The Hf_Al defect in θ-alumina (charge 0, spin 1/2, on the Al site with 6 O at a mean 1.93 Å, about Cs symmetry, nucleus: Al with 6 O at 1.81 to 1.99 Å, 3.05 Å from the atom with the most spin, mean of 2 alike) was studied in HSE (remark: the isotropic part lacks core polarization), where its smallest-magnitude principal component of A(²⁷Al) equals 63.5 MHz, its ²⁷Al principal hyperfine constant Aii (middle in magnitude) equals 63.9 MHz and its largest-magnitude principal component of A(²⁷Al) equals 68.8 MHz.

A C atom (in C2H6N; bonded to 3 H and N; one of 2 alike) of reacted Sn(NMe2)4 (split into C6H18N3Sn (on Ni and Si) and C2H6N (on Si)) on clean (010) face of orthorhombic NiSi (Pnma, shortest axis b) (at a coverage of 0.44/nm²) was studied in PBEsol ΔSCF on r²SCAN+rVV10 geometries (remark: its lab check passed, but had no case like this; the thin slab distorts; the surface is metastable, as it has a lower form; other products may be lower), where its C 1s core-level binding energy (CLBE, Fermi-level reference, aligned to one measured peak) equals 285.29 eV.

The Mo_Al defect in AlN (aluminum nitride) (charge 0, spin 1/2, about Cs symmetry, nucleus: Al with 4 N at 1.86 to 1.90 Å, 3.23 Å from the atom with the most spin, mean of 2 alike) was studied in r²SCAN on HSE06 geometries (remark: the ground state is unsure), where its ²⁷Al quadrupolar coupling constant equals -1.71 MHz and its spin density integrated over the atom's Voronoi cell equals 0.000 electrons.

V_Si–B_Si in zinc-blende Si0.5Ge0.5 (chemically ordered alloy, total spin moment of 0 μ_B in the +1 charge state and 1 μ_B in the 0 charge state) was studied in HSE (remark: the same atoms are lower as another defect), where its mass-weighted displacement ΔQ between charge states +1 and 0 equals 3.73 amu^½ Å and its ΔR_max between charge states +1 and 0 equals 0.25 Å.

Within HISS + one-dimensional multiphonon theory with HSE06 coupling, Sn_Hf–C_O in baddeleyite-type hafnium oxide (on O bonded to 3 Hf at 2.08 Å on average, magnetization 1 μB per cell at charge +1 and 2 μB per cell at charge 0) (remark: one charge is never the lowest (negative U); the spin is unsure; one vibration describes it poorly; from an extrapolated curve; other routes probably dominate; such values missed their lab check badly, and real capture can be far faster) is found to have a direct NMP electron capture cross section, 300 K, charge state +1 of 1.6e-20 cm².

the second intermediate in the aqueous oxidation of the Si-Ge bond of SiF3-Ge(GeH3)3 (a cluster model of SiGe) by peracetic acid (3 further explicit waters, etchant at 1 mol/L, multistep oxidation; at this point: adduct) was studied in ωB97M-V/SMD//B3LYP-D4, where its Si-Ge Wiberg bond order (bond to the leaving group) equals 0.77, its IAO charge on the central Si atom equals 1.67 e and its IAO-derived partial atomic charge on the Ge being displaced equals -0.22 e.

Within r²SCAN, the Br_i defect in CoAl (cobalt aluminide) (space group #221) (Br at its preferred site, with 4 Co and 2 Al in its coordination shell) (remark: run without spin, though r2SCAN would give the crystal moments) is found to have a Br vibrational energy ħω (lowest of three modes, frozen host lattice) of 30 meV, a ħω_2 of Br in the frozen host (ω1 ≤ ω2 ≤ ω3) of 37 meV and a highest of the three localised-mode energies of bromine (frozen host) of 40 meV.

Within optB86b-vdW, monolayer ZrSSe on monolayer SnS2, Se-Zr-S from the bottom, in AbC AbC stacking (stacking listed bottom to top, anions in uppercase, layers strained to a common in-plane lattice constant) (remark: not checked against measurements; sensitive to the choice of valence shells) is found to have an interlayer separation measured between the facing planes of atoms of 2.923 Å.

a freestanding (100)-oriented cubic fluorite CeO2 (Fm-3m) film 6 cation layers thick (NH substituted for O on both faces, 1 per face per 29 Å² cell) was studied in r²SCAN+rVV10 (remark: not checked against measurements), where its mean cation–NH bond distance for 2-fold coordinated NH at the surface equals 2.30 Å, its average Bader charge on surface NH groups coordinated to 2 metal atoms equals -1.01 e, its average metal–oxygen bond distance for surface O bonded to 2 cations equals 2.16 Å, its Bader partial charge averaged over surface oxygen atoms bridging 2 cations equals -1.14 e, its average metal–oxygen bond distance for surface O bonded to 4 cations equals 2.36 Å and its Bader partial charge averaged over surface oxygen atoms bridging 4 cations equals -1.23 e.

The Cl_i defect in HfB2 (hafnium diboride) (space group #191) (a further low-energy site, Cl surrounded by 1 B and 3 Hf, offset 1.28 Å from the closest undisplaced B position) was studied in r²SCAN, where its net Bader charge of chlorine equals -1.12 e and its volume of the Cl atom's Bader basin equals 12.3 Å3.

Within HSE, a missing aluminum atom near the interface of Al0.25Ga0.75N coherently grown on GaN(0001) (GaN (000-1) N-face against Al0.25Ga0.75N, interface 2, 1.0 Å into Al0.25Ga0.75N, site bonded to 4 N) (remark: one site in one model; the defect moves or rebonds away from this site) is found to have a net spin magnetic moment in charge state +2 of 1 μB, a shortest N-N distance across the vacancy in charge state +2 of 1.42 Å and a largest Hirshfeld-projected spin on any one atom, an N atom, charge state +2 of 0.42 μB.

Within r²SCAN+rVV10, the band of the C-C stretch of CH2 bonded to two C (mixed with the bend of CH bonded to two C and Ru; C-C stretch of CH bonded to two C and Ru; one mode per cell) at the reacting site after the step Ru(chd)(CO)3 → Ru(chd)(CO)2* + CO (chd = 1,3-cyclohexadiene) on β-Si3N4(0001) with surface densities of 6.0 nm⁻² for NH2 and 6.0 nm⁻² for NH (supercell cross-section 1.5 nm²) (remark: the product may have lower forms) is found to have an average length of the stretching bonds of 1.512 Å, an interatomic force constant along the bond axis, from the Cartesian Hessian of 18.4 eV/Å² and a relative weight of the specified vibration in the band of 29 %.

HF on F-precovered Rh(111) (11.9 F/nm²) (cell cross-section 1.01 nm^2) was studied in rev-vdW-DF2 (remark: an adsorbed state may be short-lived), where its adsorbate net charge from Bader charge analysis equals 0.08 e, its ΔΦ (after minus before adsorption) equals -0.08 eV and its highest unscaled harmonic adsorbate frequency ω_max equals 1887 1/cm.

the reaction AlCpCl* → AlCl* + (Cp)* on Al/Ru-terminated RuAl(110) was studied in RPBE//rev-vdW-DF2 (remark: an adsorbate's ring lies on the surface, and has nearly left its metal), where its forward barrier Ea,fwd, referenced to the adsorbed reactant equals 0.13 eV.

In replacing Al near the interface of an amorphous Al2O3 layer on amorphous In3GaZn2O8 (layer: amorphous Al2O3, distance from interface 2: 4.5 Å, bonded atoms: 5 O) was studied in HSE (remark: one site in one model; shallow levels aren't counted), where its most stable charge state over the full EF range of the a-In3GaZn2O8 bandgap equals 0.00 e.

Within GGA-PBEsol, polar orthorhombic (Pca21) ZrO2 with Y on 3.12% of the cation sites and Cl on 1.56% of the anion sites (zero external stress, one Zr31YO63Cl SQS supercell, one domain, index 1 for the long axis and 3 for the polar axis, pointing along P relative to fluorite) (remark: not checked against measurements) is found to have an e33 of -1.59 C/m2, an e31 of -1.61 C/m2, an e32 of -1.80 C/m2, an e15 of -0.28 C/m2 and an e24 of 0.73 C/m2.

Within HSE06-D3(BJ)//r²SCAN+rVV10, the reaction Zr* + 4 F* + 2 Hdmae(g) → Zr vacancy + ZrF2(dmae)2(g) + 2 HF(g) (dmae = 2-dimethylaminoethoxide) at a top Zr atom (originally bonded to 6 F; already out on the surface, 6.4 Å from its lattice site) on fluorinated (-111) surface of monoclinic ZrO2 with 18.0 F atoms per nm² (reconstructed surface, 1.33 nm² cell) (remark: r2SCAN+rVV10 missed its lab check on which materials etch; the surface has many rebuilt forms, and lower ones may exist; the surface is metastable, as it has a lower form) is found to have a ΔE_overall per atom removed of 2.25 eV.

the reaction MoCp2Cl2* → Mo(cyclo[CCHCHCHCH])CpCl2* + H* on Mo(110) precovered with 11.4 H per nm² (1.75 nm² cell) was studied in harmonic transition-state theory on optB88-vdW//rev-vdW-DF2 (remark: the same calculation in rev-vdW-DF2 missed its lab check on clean surfaces' barriers; an adsorbed state may be short-lived; may be too fast, as any rise to the separated fragments isn't counted), where its log₁₀ of the forward rate constant kf (s⁻¹) at 200 °C equals 3.2, its log₁₀ of the forward rate constant kf (s⁻¹) at 300 °C equals 4.9 and its log₁₀ of the forward rate constant kf (s⁻¹) at 400 °C equals 6.1.

an N dangling bond plus added H (two Si back-bonds) near the Si3N4/Al0.25Ga0.75N polar-face interfaces (Al0.25Ga0.75N(000-1)/a-Si3N4, N face, interface 2, distance 1.8 Å into a-Si3N4) was studied in HSE (remark: one site in one model; a lower structure may be missing; the defect moves or rebonds away from this site; not checked against measurements), where its E_bind(H) referenced to H interstitial 5.7 Å deep in a-Si3N4, EF = EC of Al0.25Ga0.75N, positive for binding equals -0.34 eV.

Within r²SCAN, interstitial Br in RhSi (space group Pnma) (another low site, Br takes a site of Si and pushes that atom out, Br next to 6 Rh and 3 Si, host Si displaced off the lattice sites, 0.09 Å from the nearest ideal Si site) (remark: rough, from a coarse k-mesh) is found to have a V_rel of 24.6 Å3.

Within r²SCAN+rVV10, Mo(CO)6 on the Ti-ended clean TiN(111) slab (molecular adsorption, coverage 1.08 nm⁻²) (remark: the slab's magnetism is unchecked; the slab's magnetism is probably much exaggerated) is found to have a Q_Bader(adsorbate), net of -6.19 e and a change in surface work function due to the adsorbate of 0.50 eV.

Within ωB97M-V/SMD//B3LYP-D4, the cleavage of the Si–N bond of the silicon nitride cluster model Si(OH)3-NHSi(NH2)3 by H3PO4 in aqueous solution (3 additional explicit H₂O, etchant at 1 mol L⁻¹, associative reaction path) (remark: this method missed its lab check; ωB97M-V's Si-N barriers are far below those from measured etch rates) is found to have a Gibbs free energy barrier at 25 °C (largest rise from the reactants or any preceding minimum) of 51.2 kJ mol⁻¹, a per-bond log10 TST rate (rate in s⁻¹) for 1 M etchant at T = 25 °C of 3.8 and a base-10 logarithm of the second-order rate constant per bond in L/(mol·s) from the Eyring equation at 25 °C and infinite dilution of 6.9.

Within r²SCAN+rVV10, O-covered Ta(110) at a coverage of 26.1 O atoms/nm², starting from the clean surface (0.92 nm^2 surface supercell) (remark: a rebuilt layer, which a real surface needn't reach) is found to have an average Bader partial charge on added O with 4-fold Ta coordination and at least one bonded Ta more than 0.6 Å above it of -1.31 e and an avg. O-Ta bond length (added O bonded to 4 Ta, ≥1 of them over 0.6 Å above it) of 2.131 Å.

Within optB86b-vdW on r²SCAN geometries, the Os_C defect in TiC (titanium carbide) (space group #225) (chemical-potential range limited by precipitation of the pure elements or by vacancies forming spontaneously, without other compounds as competing phases) (remark: not checked against measurements) is found to have a solution energy of Os under Ti-rich conditions, relative to bulk Os of 6.13 eV and a solution energy of Os under C-rich conditions, relative to bulk Os of 6.99 eV.

Within ωB97X-D3(BJ), the gas-phase reaction Sc(NH2)2Cl + NH3 → Sc(NH2)3 + HCl is found to have a reacting Sc-Cl bond length in reactant 1 of 2.33 Å, a Mayer bond index for the Sc-Cl bond that reacts in the first reactant of 0.95, a Hirshfeld partial charge on the Sc atom of the first reactant of 0.74 e, a reacting H-N bond distance in reactant 2 of 1.01 Å and a H–N Mayer bond order in the second reactant (reacting bond) of 1.00.

O interstitial near the amorphous HfO2/amorphous InGaZn4O7 interface (inside the amorphous HfO2 film, 2.4 Å off interface 1, +2 state bonded to 3 hafnium and 1 oxygen, -2 state bonded to 4 hafnium) was studied in r²SCAN (remark: one site in one model; shallow levels aren't counted; includes a wider rearrangement of the stack; the defect moves or rebonds away from this site), where its stable charge state q at EF = EV (amorphous InGaZn4O7) equals 2 e and its defect charge state with the Fermi level at the conduction band edge of amorphous InGaZn4O7 equals -2 e.

Within RPBE at r²SCAN's lattice, N_O–Mo_In in cubic indium oxide (charge +2, C1 symmetry, local vibrational mode: the 2nd highest of 4 found about its light atoms, mostly of atoms other than the defect's N) (remark: its lab check passed, but had no case like this) is found to have a vibrational frequency in the harmonic approximation of 659 1/cm.

Within r²SCAN, Cl transport along the Σ5 (001) twist grain boundary in fcc Ir (remark: this method missed its lab check) is found to have a Q = E_f + Em along [310] (E_f = 0 if no defect must form) of 2.49 eV and a Q = E_f + Em along [-130] (E_f = 0 if no defect must form) of 2.49 eV.

an adsorbed Pd monomer on clean ZrO2(-111) (monoclinic phase) was studied in transition-state theory on PBEsol with r²SCAN+rVV10's prefactor (remark: the same calculation in r2SCAN+rVV10 missed its lab check on barriers), where its single-path hopping rate in the most favorable direction at 25 °C equals 300 s⁻¹, its single-path hopping rate in the most favorable direction at 100 °C equals 32000 s⁻¹, its single-path hopping rate in the most favorable direction at 250 °C equals 6.5e+06 s⁻¹ and its single-path hopping rate in the most favorable direction at 400 °C equals 1.2e+08 s⁻¹.

the reaction SiH3N(CH3)2* → SiH2N(CH3)2* + H* on Si-terminated tetragonal MoSi2(112) precovered with 1.8 C6H6 per nm² (1.65 nm² cell) was studied in r²SCAN+rVV10//rev-vdW-DF2 (remark: the same calculation in rev-vdW-DF2 missed its lab check on clean surfaces' barriers; the barrier may be too high, as the path starts above the reactants' lowest state; any barrier to entering the layer is left out), where its ETS − E(gas-phase reactant) equals -0.11 eV.

A free-standing 0.45 nm diameter [100] nanowire of TiSi2 (titanium disilicide) (space group #63) (4 atoms per unit cell, composition TiSi3, T = 300 K, transport along the wire axis) was studied in PBEsol on rescaled r²SCAN geometries (remark: not checked against measurements; partly reconstructed from the ideal cut), where its ballistic conductance Gb equals 1.73 G₀, its Sharvin conductance per unit area equals 0.842 ×10¹⁵ S/m², its specific ballistic conductance (G/A) divided by its bulk value equals 2.22, its ratio of electrical conductivity to that of the bulk for a common constant relaxation time equals 1.64 and its majority-spin ballistic conductance fraction G_maj/(G_maj + G_min) equals 46 %.

Fe on Mg's site in MgO (space group Fm-3m) (net spin 4 μB at charge +2 and 5 μB at charge +1) was studied in DD-r²SCAN (remark: such values missed their lab check), where its vertical transition energy for radiative electron capture, initial charge state +2 equals 6.49 eV and its vertical optical transition energy for hole ionization at q = +2 equals 2.14 eV.